First-principles data

With PBEsol on HSE06 geometries, we obtain for Pd_Al in wurtzite AlN (#186) (charge -1, spin 1, about Cs symmetry, nucleus: N with 3 Al at 1.81 to 1.85 Å and 1 Pd at 2.14 Å, 2.14 Å from the atom with the most spin, mean of 2 alike) an isotropic ¹⁴N hyperfine coupling a of 2.59 MHz, an axial ¹⁴N hyperfine coupling b (A∥ = a + 2b) of 2.36 MHz, a quadrupole coupling eQVzz/h of ¹⁴N of 1.23 MHz and a net spin on the atom (in its Voronoi cell) of 0.135 electrons.